Computed values

compound	space group	system	functional	remark	result
Cu<sub>2</sub>WTi<sub>3</sub>	P4/mmm, No. 123	-	PET-MAD-S 1.6 (machine-learned potential)	-	lowest optical phonon at the zone centre (negative if imaginary) 92.18 cm⁻¹
gray arsenic	-	-1.2% (0001) biaxial strain	PBEsol+D3(BJ)	doubtful: it relaxed to a cell whose proportions differ from the given one's by over 8%	lowest optical phonon at the zone centre (negative if imaginary) 168.2 cm⁻¹
Ni<sub>2</sub>TiSi<sub>6</sub>	P-3m1, No. 164	-	MACE-MPA-0 (machine-learned potential)	-	lowest optical phonon at the zone centre (negative if imaginary) 92.82 cm⁻¹
Lu<sub>2</sub>Sr<sub>2</sub>O<sub>5</sub>	P4/mmm, No. 123	-	GGA-PBEsol	-	lowest optical phonon at the zone centre (negative if imaginary) -84.35 cm⁻¹; mean electronic relative permittivity 4.254; long-wavelength refractive index (mean over directions) 2.063; birefringence (extraordinary less ordinary index) 0.015
BiK<sub>5</sub>O<sub>5</sub>	C2/m, No. 12	-	MACE-MPA-0 (machine-learned potential)	-	lowest optical phonon at the zone centre (negative if imaginary) -259.0 cm⁻¹
CsBrF<sub>2</sub>	R-3m, No. 166	-	GGA-PBEsol	-	lowest optical phonon at the zone centre (negative if imaginary) 49.56 cm⁻¹
orthorhombic RuF₂Cl₂	Cmmm, orthorhombic	-	rVV10	not the ground state	lowest optical phonon at the zone centre (negative if imaginary) 64.59 cm⁻¹
CdSn<sub>2</sub>MgTe<sub>4</sub>	P2/m, No. 10	-	PET-MAD-S 1.6 (machine-learned potential)	-	lowest optical phonon at the zone centre (negative if imaginary) 28.29 cm⁻¹
RuNiPt<sub>6</sub>Rh<sub>4</sub>	P-1, No. 2	-	PET-OMat-S (machine-learned potential)	-	lowest optical phonon at the zone centre (negative if imaginary) 79.54 cm⁻¹
CBr<sub>2</sub>OS	P2<sub>1</sub>/c, No. 14	-	SevenNet-l3i5+D3(BJ) (machine-learned potential)	doubtful: it relaxed to a cell whose proportions differ from the given one's by over 8%	lowest optical phonon at the zone centre (negative if imaginary) 16.72 cm⁻¹
In<sub>3</sub>AgAu<sub>3</sub>Sb<sub>2</sub>	I-4m2, No. 119	-	PET-OMAD-S (machine-learned potential)	-	lowest optical phonon at the zone centre (negative if imaginary) 12.97 cm⁻¹
Ag<sub>2</sub>CaLi<sub>2</sub>Sb<sub>2</sub>	R-3m, No. 166	-	PET-OMAD-S (machine-learned potential)	-	lowest optical phonon at the zone centre (negative if imaginary) 44.40 cm⁻¹
C<sub>2</sub>Cl<sub>4</sub>N<sub>3</sub>P	Cmcm, No. 63	P = 8 GPa	rVV10	-	lowest optical phonon at the zone centre (negative if imaginary) 34.39 cm⁻¹
Mg<sub>2</sub>BeTe<sub>2</sub>Se	Cm, No. 8	-	GGA-PBEsol	-	lowest optical phonon at the zone centre (negative if imaginary) 32.17 cm⁻¹; mean electronic relative permittivity 6.077; long-wavelength refractive index (mean over directions) 2.465
ordered Ba<sub>0.5</sub>Sr<sub>0.5</sub>O	P-6m2, No. 187	-2% uniaxial deformation along [11-20]	GGA-PBEsol	-	lowest optical phonon at the zone centre (negative if imaginary) 99.01 cm⁻¹; mean electronic relative permittivity 4.385; long-wavelength refractive index (mean over directions) 2.094
Cu<sub>2</sub>NiPd<sub>3</sub>	P4/mmm, No. 123	-	GGA-PBEsol	-	lowest optical phonon at the zone centre (negative if imaginary) 109.7 cm⁻¹
TiW2Cu	P4mm	-	PET-MAD-S 1.6 (machine-learned potential)	-	lowest optical phonon at the zone centre (negative if imaginary) 129.5 cm⁻¹
potassium magnesium phosphate (KMgPO<sub>4</sub>)	P2<sub>1</sub>/c, No. 14	-	GGA-PBEsol	-	lowest optical phonon at the zone centre (negative if imaginary) 41.77 cm⁻¹; mean electronic relative permittivity 2.382; long-wavelength refractive index (mean over directions) 1.543
BaNaP	F-43m, No. 216	-	LDA	-	lowest optical phonon at the zone centre (negative if imaginary) 145.5 cm⁻¹
ordered Hf<sub>0.2</sub>Zr<sub>0.8</sub>Zn	P4/mmm, No. 123	-	PET-OMat-S (machine-learned potential)	-	lowest optical phonon at the zone centre (negative if imaginary) 53.92 cm⁻¹
In<sub>2</sub>NaI<sub>3</sub>	Immm, No. 71	-	GAM	-	lowest optical phonon at the zone centre (negative if imaginary) 24.77 cm⁻¹; mean electronic relative permittivity 4.901; long-wavelength refractive index (mean over directions) 2.214
Ni3Pd2Al	C2/m	-	PET-OMat-S (machine-learned potential)	-	lowest optical phonon at the zone centre (negative if imaginary) 103.2 cm⁻¹
Mn<sub>2</sub>Li<sub>2</sub>NiO<sub>6</sub>	R3, No. 146	-	PET-OMat-S+D3(BJ) (machine-learned potential)	-	lowest optical phonon at the zone centre (negative if imaginary) 101.5 cm⁻¹
Pt2Ti3Al5	P4/mmm	-	MACE-MPA-0 (machine-learned potential)	-	lowest optical phonon at the zone centre (negative if imaginary) 46.79 cm⁻¹